Simulation summary

compound, case, method, remark, defect level (0/-1) above EV of germanium [eV], defect level (0/-2) above EV of germanium [eV]
O interstitial close to the Ge(001)/GeO2 interface, "Δz = 1.2 Å into Ge from interface 1, 2 Ge bonded in the 0 state, 2 Ge in the -2 state", TASK, one site in one model; one charge is only metastable; its rebonding leaves an atom further out short of a bond; not converged with the cell's size; its depth differs with its charge; the same calculation in HSE06 missed its lab check, 1.79, 1.13
O interstitial close to the Ge(001)/Al2O3 interface, "0.1 Å into the amorphous Al2O3 from interface 2, the lower (001) face of Ge against Al2O3, bonded to 1 Al + 2 Ge at charge 0, bonded to 2 Ge at charge -2", TASK, one site in one model; one charge is only metastable; includes a wider rearrangement of the stack; its rebonding leaves an atom further out short of a bond; the defect moves or rebonds away from this site; not converged with the cell's size; the same calculation in HSE06 missed its lab check, 2.07, 1.24